Calculated properties

## diamond cubic Si (Fd-3m), Be on Si's site, in its lowest form at each charge
r2SCAN results
Ω_rel for q = -1 with EF at the valence-band maximum: -6.8 Å^3
relaxation volume at charge -1, Fermi level at the bottom of the conduction band: -3.9 Å^3
dE_f/dε_∥ ((001) biaxial strain, tension positive, charge state -1, EF = E_VBM): 52 meV/%
rate of change of the formation energy with uniaxial-stress tensile strain along [110], q = -1, Fermi energy at the valence band edge, lowest value over orientations: -1 meV/%
maximum strain derivative of the defect formation energy over orientations, uniaxial tension along [110], charge state -1, Fermi level at the VBM: 50 meV/%

## amorphous InGaZnO4 of low density (5.53 g/cm³), Zn atom (bonded to 4 O at 1.89 to 2.31 Å), defect-free, quenched sample 4
LAK on r²SCAN geometries results
remark: such values missed their lab check; a learned potential made the glass
C_Q (e²qQ/h) of ⁶⁷Zn: 37.9 MHz

## H-passivated Si(001)-(2×1) with one Sb atom immediately below the reaction site, reaction H* + H* → H2(g) (recombinative desorption) at the two atoms of one dimer (Si-H and Si-H), 2.36 nm² simulation cell
HSE06-D3(BJ)//r²SCAN+rVV10 results
remark: r2SCAN+rVV10 missed its lab check on barriers; its electronic state is in doubt
ΔE‡: 2.21 eV
barrier for the back reaction of the adsorbed products: 1.15 eV

## interstitial O2 molecule in a-InGaO with In:Ga = 1:2, void-edge site that at charge 0 holds triplet O2 bound end-on to In, O–In = 2.61 Å, distal O not bonded to a metal
HSE06 (relaxed in HSE06) results
remark: a learned potential made the glass; not checked against measurements, and a related check on crystals missed; one site in one model
(−2/0) CTL below the CBM: 0.71 eV
(−1/0) CTL below the CBM: 0.79 eV
(−2/−1) CTL below the CBM: 0.62 eV

## oxygen vacancy with 2 incorporated hydrogen atoms near the interface of amorphous Al2O3 on amorphous InGaZnO4, z = 1.2 Å into amorphous Al2O3, with z = 0 at interface 1
r2SCAN results
remark: one site in one model; a metastable level in HSE06; the passivant doesn't stay bonded at the defect; includes a wider rearrangement of the stack; its depth differs with its charge; the same calculation in HSE06 missed its lab check
+3/+2 trap level above the valence band edge of amorphous InGaZnO4: 1.03 eV

## aqueous [Ca(HO2)(OH)(H2O)5], distorted pentagonal bipyramidal, singlet, ligand bound by 1 OH, protonated at coordinated O; ligand, in any protonation state: peroxide
B3LYP-D4/C-PCM with no outer waters results
bond length from Ca to the ligand's OH: 2.558 Å
Ca–OOH distance: 2.209 angstrom
minimum Ca–O(H2O) bond distance: 2.450 angstrom
maximum Ca–O(water) bond length: 2.482 angstrom

## wurtzite Zn0.67Mg0.33O with Ca on 8.33% of the cation sites, stress-free, one quasi-random Zn28Mg16Ca4O48 cell
HSE06 results
remark: not checked against measurements
a-axis lattice constant: 3.302 angstrom
c-axis lattice constant: 5.197 angstrom

## monoclinic (P21/c) HfO2 with Ga on 12.5% of the cation sites and Nb on 12.5% of the cation sites, stress-free, one quasi-random Hf24Ga4Nb4O64 cell
r²SCAN+rVV10 results
unit-cell angle β: 98.5 deg
volume per cation: 33.60 Å^3

## gas-phase dissociative electron attachment e⁻ + Mo(iPrCp)2H → Mo(iPrCp)H⁻ + iPrCp
r²SCAN-D4//ωB97X-D3(BJ) results
remark: not checked against measurements; a ground state's spin is unsure
thermochemical onset at 0 K: 3.83 eV

## monoclinic hafnium(IV) oxide, Hf_i, charge +1, spin 1/2, about C1 symmetry, nucleus: Hf with 7 O at 2.11 to 2.26 Å and 1 Hf at 2.72 Å, 2.72 Å from the atom with the most spin
DD-PBE0 on HSE06 geometries results
remark: hardly checked against measurements for such a metal; the orbital term is left out, and may be large; the isotropic part lacks core polarization
A_iso(¹⁷⁷Hf): 82.4 MHz
b(¹⁷⁷Hf) in A∥ = a + 2b: 12.8 MHz

## amorphous In-Ga-Zn oxide (In:Ga:Zn = 1:3:6), O atom (bonded to 3 Ga; 2.87 Å from the defect) at an O vacancy holding one H (charge -1; as H on metal; the missing O was bonded to 2 Ga and 2 Zn; nearest metals Ga at 1.8 Å, Ga at 2.2 Å, Zn at 2.4 Å, Zn at 2.6 Å and Zn at 2.9 Å)
r2SCAN results
remark: not checked against measurements; a learned potential made the glass; metals trap two of the electrons, and in HSE06 such forms are almost never as stable as charge +1; without the cell's charged background, about 0.2 eV higher per unit of positive charge; with the core hole its sign may differ
O 1s XPS binding energy shift (initial-state approximation) referenced to the mean of all O sites in the defect-free film: 0.55 eV
initial-state O 1s core-level shift (CLS) from the same atom's binding energy in the pristine structure: -0.15 eV

## bare Ru(0001) surface, TiCl4 adsorbed, 1.01 nm² periodic slab model
transition-state theory on r²SCAN+rVV10 results
Arrhenius E_des for intact molecular desorption at 250 °C: 3.43 eV
base-10 logarithm of the Arrhenius A factor for non-dissociative desorption in s⁻¹ at 250 °C: 17.2
log10 of the rate coefficient for molecular desorption in s⁻¹ at 150 °C: -23.6
log10 of the rate coefficient for molecular desorption in s⁻¹ at 250 °C: -15.8
log10 of the rate coefficient for molecular desorption in s⁻¹ at 350 °C: -10.5
log10 of the rate coefficient for molecular desorption in s⁻¹ at 450 °C: -6.7